Compound  System  Functional  Remark  Result
hydroxylated α-Al2O3(0001), with 15.3 bridging OH per nm²  C atom (bonded to H, 2 C and Mg; one of 3 alike) of intact adsorbed MgCp2, coverage 0.73 per nm²  r²SCAN ΔSCF on r²SCAN+rVV10 geometries  not checked against measurements; partly dissociated, with a bond stretched by over 18%  carbon 1s core-electron binding energy shift (ΔCEBE) relative to the C site bonded to H, 2 C and Mg in a free magnesocene molecule -3.18 eV; initial-state component of the C 1s core-level binding energy shift, referenced to C bonded to H, 2 C and Mg in isolated gas-phase MgCp2 -2.24 eV; screening contribution to the C 1s CLS with respect to C bonded to H, 2 C and Mg in MgCp2(g) -0.94 eV
OH-terminated amorphous InGaZnO4 (6.9 OH nm⁻²)  O atom (in C2H6GaO; bonded to H and Ga, and to Ga of the surface; donating an H bond to O) of the adsorbed product of the step O-GaEt2* + H2O → O-GaEt(OH)* + C2H6 (earlier: GaEt3 binds at O-H and loses Et as C2H6), adsorbed at a surface density of 0.86 × 10¹⁴ per cm²  r²SCAN+rVV10  one small patch, and a learned potential made the glass; the surface is metastable, as it has a lower form; the product may have lower forms  O–H bond length 0.98 Å; O–Ga bond length 1.93 Å; adsorbate–substrate bond distance d(O–Ga) 2.02 Å; H···A contact length of the donated hydrogen bond (A = O) 1.87 Å; vertical distance above the highest heavy atom of the adsorbate-free surface -0.3 Å